Simulation summary

Q: What does harmonic transition-state theory on RPBE//rev-vdW-DF2 give for the H-transfer step from adsorbed CCHCCHCH(C)O to the Ru(10-15) surface, CCHCCHCH(C)O* → CCHCCCH(C)O* + H*?
A: The log10 of the forward rate constant in s⁻¹ (200 °C) is 5.8, the log10 of the forward rate constant in s⁻¹ (300 °C) is 7.3, the log10 of the forward rate constant in s⁻¹ (400 °C) is 8.3 and the log10 of the backward rate constant in s⁻¹ (300 °C, per site at unit coverages) is 7.7.